First-principles data

At the HSE level, Li4Mn3NbS8 in R-3m shows a calculated gap of one spin of 1.77 eV.

According to HSE, MnTi2F9 in C2/m has a calculated gap of one spin of 7.19 eV.